crystal; symmetry; case; functional; remark; log10 of the vacancy-to-host-atom ratio at which half of the iodine is trapped at 100 °C; log10 of the vacancy-to-host-atom ratio at which half of the iodine is trapped at 400 °C; log10 of the vacancy-to-host-atom ratio at which half of the iodine is trapped at 800 °C
NiSi; Pnma; I bound to the Ni vacancy; PBEsol on rescaled r2SCAN geometries; "not checked against measurements; the lowest interstitial has a host atom off its site, which may take a high barrier to reach; the small cell strains the interstitial, raising its energy"; -30.0; -16.7; -10.6
TiSi2; Fddd; I trapped at a vacancy of Ti; r2SCAN+rVV10 on rescaled r2SCAN geometries; "not checked against measurements; the small cell strains the interstitial, raising its energy"; -34.6; -19.5; -12.6